NiCp2 adsorbed on bare Mo(110), non-dissociative adsorption, θ = 0.89 nm⁻² | r²SCAN+rVV10 (remark: partly dissociated, with a bond stretched by over 18%; at best metastable, as a reacted form is lower in r2SCAN+rVV10) | d_min(Ni_ads-Mo_surf): 2.44 Å | d_min(C_ads-Mo_surf): 2.19 Å | d_min(H_ads-Mo_surf): 2.08 Å | largest Δr(Ni–C) upon adsorption: 1.060 Å | largest Δd(C-C) on adsorption: 0.080 Å | largest Δr(C–H) upon adsorption: 0.052 Å